Computed values

WMoF6 (tungsten molybdenum fluoride) (space group Fm-3m) by r2SCAN+U => net magnetic moment μ 0.00 μB/atom
HfCo3B (space group P4/mbm) by r2SCAN meta-GGA => net magnetic moment μ 0.51 μB/atom
Cu3B4S8 (space group P-4) by GGA-PBE => net magnetic moment μ 0.00 μB/atom
aluminium orthophosphate (space group R-3m) by r2SCAN+rVV10 => net magnetic moment μ 0.00 μB/atom
RaBiCuS3 (radium bismuth copper sulfide) (space group P4/nmm) by r2SCAN meta-GGA => net magnetic moment μ 0.00 μB/atom
W3S16 (tungsten sulfide) (space group P1) by r2SCAN+rVV10 => net magnetic moment μ 0.00 μB/atom
aluminum trihydride (space group Cmcm) by r2SCAN meta-GGA => net magnetic moment μ 0.00 μB/atom
TlAlTi2O6 (thallium aluminum titanium oxide) (space group Cmcm) by r2SCAN+rVV10 => net magnetic moment μ 0.00 μB/atom
Ge2Te (space group P-3m1) by r2SCAN+rVV10 => net magnetic moment μ 0.00 μB/atom
HfCuSn (space group P63/mmc) by r2SCAN meta-GGA => net magnetic moment μ 0.00 μB/atom
intermetallic TmLuPtAu (space group F-43m) by GGA-PBE (remark: 4f moments left out) => net magnetic moment μ 0.00 μB/atom
YNi4As2 (yttrium nickel arsenide) (space group P4_2/mnm) by r2SCAN meta-GGA => net magnetic moment μ 0.00 μB/atom
intermetallic Ba3Ca3InBi2 (space group P-62m) by GGA-PBE => net magnetic moment μ 0.10 μB/atom
LiNi4FeF12 (lithium nickel iron fluoride) (space group I4_1md) by r2SCAN+U => net magnetic moment μ 0.00 μB/atom
Sr4Mn3O9 (strontium manganese oxide) (space group Imm2) by r2SCAN+U => net magnetic moment μ 0.00 μB/atom
Ba6O5(OH)2 (space group P1) by r2SCAN meta-GGA => net magnetic moment μ 0.00 μB/atom
Li4BiSe2I3 (space group R-3m) by r2SCAN+D4 => net magnetic moment μ 0.00 μB/atom
PbSi2O6 (space group P-31m) by HSEsol => net magnetic moment μ 0.00 μB/atom
potassium ozonide (space group P2_1) by r2SCAN meta-GGA => net magnetic moment μ 0.00 μB/atom
CaSO4 (space group P-43m) by r2SCAN meta-GGA => net magnetic moment μ 0.00 μB/atom
vacancy-ordered double perovskite rubidium hexaiodoplatinate(IV) by HSEsol => net magnetic moment μ 0.00 μB/atom
NiMnF6 (nickel manganese fluoride) (space group Fm-3m) by HSE06 hybrid DFT => net magnetic moment μ 0.62 μB/atom [experimental value: NiMnF6 (LiSbF6 type, R-3): saturation moment per atom 0.569 μB (4.2 K, magnetization vs 1/H)]
TlAuTe (thallium gold telluride) (space group P2_13) by GGA-PBEsol => net magnetic moment μ 0.00 μB/atom
VAsO4 (space group Cmcm) by r2SCAN+U => net magnetic moment μ 0.00 μB/atom